transition-state theory on ωB97M-V//r²SCAN+rVV10 predicts that the reaction O-H* + Ru(EtCp)(NC4H4) → O-Ru(EtCp)* + pyrrole (Ru(EtCp)(NC4H4) = (ethylcyclopentadienyl)(pyrrolyl)ruthenium) at a full inhibitor layer of bis(dimethylamino)dimethylsilane (bound by SiMe2(NMe2)2 + H* → SiC4H12N* + C2H7N; 0.7 per nm²) on methylated a-SiO2 slab modeling SiOCH, bearing 2.8 Si-CH3 groups and 1.4 OH groups per nm² (10 Pa gas pressure, 1.45 nm² cell) (remark: not checked against measurements; from a constrained structure, not a true saddle; one patch of a glass that a learned potential made; the slab may have a lower form; the true top may be higher; with estimated vibrations) has a base-10 logarithm of the per-site net rate in s⁻¹ at 150 °C, assuming no competing reactions of -12.8, a base-10 logarithm of the per-site net rate in s⁻¹ at 250 °C, assuming no competing reactions of -9.7 and a base-10 logarithm of the per-site net rate in s⁻¹ at 350 °C, assuming no competing reactions of -7.7.
transition-state theory on r²SCAN+rVV10 gives the reaction [C2H3O2]* + HfI4 → I* + [C2H3O2]HfI3 at a full inhibitor layer of acetic acid (bound by AcOH + NH2* → C2H3O2* + NH3; 4.3 per nm²), less one molecule per cell, on amorphous Si3N4 film surface with NH2 and NH site densities of 4.3 and 4.3 nm⁻², respectively (10 Pa gas pressure, 1.16 nm² cell) (remark: not checked against measurements; its edge-sharing tetrahedra may be unusually reactive; one patch of a glass that a learned potential made; the slab has a lower form; with estimated vibrations) a base-10 logarithm of the per-site net rate in s⁻¹ at 150 °C, assuming no competing reactions of -18.2, a base-10 logarithm of the per-site net rate in s⁻¹ at 250 °C, assuming no competing reactions of -12.2 and a base-10 logarithm of the per-site net rate in s⁻¹ at 350 °C, assuming no competing reactions of -8.3.